matlockite-type SrFBr, -3% uniaxial deformation along [110], cell otherwise fixed by DFT (r2SCAN) -> E$_{strain}$ 6.391 meV atom⁻¹, uniaxial normal stress (compression negative) -2.951 GPa
MnCoB$_4$ (space group Pmm2), (001)-plane biaxial strain: +2.4% by DFT-PBEsol (remark: doubtful) -> E$_{strain}$ 16.63 meV atom⁻¹
trigonal Se, under biaxial strain of +3.6% in the (11$\bar{2}$0) plane, other dimensions fixed by r2SCAN+rVV10 -> E$_{strain}$ 14.88 meV atom⁻¹, average in-plane stress (σ$_{xx}$ + σ$_{yy}$)/2 (tensile > 0) 2.423 GPa
TiSi$_4$C$_5$ (space group R3m), (11$\bar{2}$0)-plane biaxial strain: -1.2% by MACE-MPA-0 (machine-learned potential) -> E$_{strain}$ 4.061 meV atom⁻¹, average in-plane stress (σ$_{xx}$ + σ$_{yy}$)/2 (tensile > 0) -4.918 GPa
wurtzite CdSe, +3% axial strain in the [11$\bar{2}$0] direction by MACE-MPA-0+D3(BJ) (machine-learned potential) -> E$_{strain}$ 2.470 meV atom⁻¹, uniaxial normal stress (compression negative) 0.907 GPa
rock-salt LaAs, (001)-plane biaxial strain: +4.5% by DFT-PBE -> E$_{strain}$ 51.54 meV atom⁻¹, average in-plane stress (σ$_{xx}$ + σ$_{yy}$)/2 (tensile > 0) 5.565 GPa
GeSi$_3$O$_8$ (space group Immm), (001)-plane biaxial strain: +1.5% by rigid-ion Morse (force field) -> E$_{strain}$ 7.755 meV atom⁻¹, average in-plane stress (σ$_{xx}$ + σ$_{yy}$)/2 (tensile > 0) 9.393 GPa
α-WO$_3$ (space group P4/nmm), [001]–[110] shear strain: +4.5% by DFT-PBE -> E$_{strain}$ 5.164 meV atom⁻¹, shear stress component 2.560 GPa
GaAl$_2$N$_2$P (space group P2$_1$), +1% axial strain in the [100] direction by DFT-PBE -> E$_{strain}$ 0.884 meV atom⁻¹, uniaxial normal stress (compression negative) 2.156 GPa
In$_2$Hf$_2$O$_7$ (space group C2/m), [010]–[100] shear strain: +2.25% by DFT-PBE -> E$_{strain}$ 0.825 meV atom⁻¹, shear stress component 0.716 GPa
Cd$_2$Mn$_3$O$_8$ (space group C2/m), (010)-plane biaxial strain: +3% by DFT (LDA) (remark: doubtful) -> E$_{strain}$ 17.71 meV atom⁻¹
Mg$_2$Ti$_3$O$_8$ (space group P6$_3$mc), +1.5% uniaxial deformation along [0001], cell otherwise fixed by SevenNet-l3i5 (machine-learned potential) -> E$_{strain}$ 1.242 meV atom⁻¹, uniaxial normal stress (compression negative) 2.361 GPa
CdZnO2 (space group P-4m2), +3% shear strain between [110] and [001] by PET-OMAD-S (machine-learned potential) -> E$_{strain}$ 1.503 meV atom⁻¹, shear stress component 1.141 GPa
Ge$_2$TeSe (space group Pmc2$_1$), -3.6% uniaxial deformation along [100], cell otherwise fixed by rev-vdW-DF2 (remark: doubtful) -> E$_{strain}$ 9.433 meV atom⁻¹
Pb2SnSSe2 (space group Immm), +0.75% uniaxial strain along [100] by PET-OMat-S (machine-learned potential) -> E$_{strain}$ 0.219 meV atom⁻¹, uniaxial normal stress (compression negative) 0.331 GPa
C$_3$Si (space group P$\bar{4}$m2), (001)-plane biaxial strain: +2% by PET-OMAD-S (machine-learned potential) -> E$_{strain}$ 10.94 meV atom⁻¹, average in-plane stress (σ$_{xx}$ + σ$_{yy}$)/2 (tensile > 0) 10.65 GPa
KLaNbRuO$_6$ (space group F$\bar{4}$3m), +3% axial strain in the [111] direction by SevenNet-l3i5 (machine-learned potential) -> E$_{strain}$ -4.097 meV atom⁻¹, uniaxial normal stress (compression negative) 1.672 GPa
Cs2Ni3P2I2 (space group Fmm2), +0.5% biaxial strain in the (100) plane by DFT-PBEsol -> E$_{strain}$ 0.075 meV atom⁻¹, average in-plane stress (σ$_{xx}$ + σ$_{yy}$)/2 (tensile > 0) 0.133 GPa
GaAl2PAs2 (space group I-4m2), +1% biaxial strain in the (001) plane by GFN1-xTB (tight binding) -> E$_{strain}$ 1.193 meV atom⁻¹, average in-plane stress (σ$_{xx}$ + σ$_{yy}$)/2 (tensile > 0) 0.849 GPa
Nd2NiO4 (space group I4/mmm), -1% biaxial strain in the (110) plane by PET-OMat-S (machine-learned potential) -> E$_{strain}$ 2.580 meV atom⁻¹, average in-plane stress (σ$_{xx}$ + σ$_{yy}$)/2 (tensile > 0) -3.040 GPa
xenotime-type ScPO$_4$, +1.5% uniaxial deformation along [110], cell otherwise fixed by PET-MAD-S 1.6 (machine-learned potential) -> E$_{strain}$ 1.369 meV atom⁻¹, uniaxial normal stress (compression negative) 2.711 GPa
GeSi$_2$N$_4$ (space group Pm), (100)-plane biaxial strain: +1.2% by DFT-PBE (remark: doubtful) -> E$_{strain}$ 3.998 meV atom⁻¹
Ge$_7$Si (space group P3m1), (0001)-plane biaxial strain: +1% by DFT-PBE -> E$_{strain}$ 2.278 meV atom⁻¹, average in-plane stress (σ$_{xx}$ + σ$_{yy}$)/2 (tensile > 0) 1.427 GPa
InGa$_3$Se$_3$S (space group P3m1), +3% axial strain in the [1$\bar{1}$00] direction by r2SCAN+rVV10 -> E$_{strain}$ 5.777 meV atom⁻¹, uniaxial normal stress (compression negative) 2.457 GPa
SrCaNCl (space group R3m), +3.6% biaxial strain in the (0001) plane by PET-OMAD-S (machine-learned potential) -> E$_{strain}$ 19.15 meV atom⁻¹, average in-plane stress (σ$_{xx}$ + σ$_{yy}$)/2 (tensile > 0) 4.033 GPa
InGaO$_3$ (space group Cm), +0.8% axial strain in the [001] direction by DFT-PBEsol -> E$_{strain}$ 0.324 meV atom⁻¹, uniaxial normal stress (compression negative) 1.070 GPa
Mo2NbN3 (space group P-6), +0.75% uniaxial strain along [0001] by MACE-MPA-0 (machine-learned potential) -> E$_{strain}$ 0.454 meV atom⁻¹, uniaxial normal stress (compression negative) 1.784 GPa
Cu$_2$InAlSe$_4$ (space group P$\bar{3}$m1), +0.75% axial strain in the [11$\bar{2}$0] direction by PET-MAD-S 1.6 (machine-learned potential) -> E$_{strain}$ 0.246 meV atom⁻¹, uniaxial normal stress (compression negative) 0.436 GPa
CdHgSeTe (space group Pmm2), -3% biaxial strain in the (001) plane by Stillinger-Weber (force field) -> E$_{strain}$ 10.81 meV atom⁻¹, average in-plane stress (σ$_{xx}$ + σ$_{yy}$)/2 (tensile > 0) -1.860 GPa
Cu4SnSiO8 (space group P2/m), -3% biaxial strain in the (001) plane by DFT-PBE -> E$_{strain}$ 15.45 meV atom⁻¹, average in-plane stress (σ$_{xx}$ + σ$_{yy}$)/2 (tensile > 0) -7.799 GPa
YScGaN$_3$ (space group Cm), under biaxial strain of +4.5% in the (001) plane, other dimensions fixed by DFT-PBEsol -> E$_{strain}$ 53.68 meV atom⁻¹, average in-plane stress (σ$_{xx}$ + σ$_{yy}$)/2 (tensile > 0) 13.33 GPa
Mo5B6 (space group Cmmm), +1.5% biaxial strain in the (001) plane by MACE-MPA-0 (machine-learned potential) -> E$_{strain}$ 8.543 meV atom⁻¹, average in-plane stress (σ$_{xx}$ + σ$_{yy}$)/2 (tensile > 0) 9.055 GPa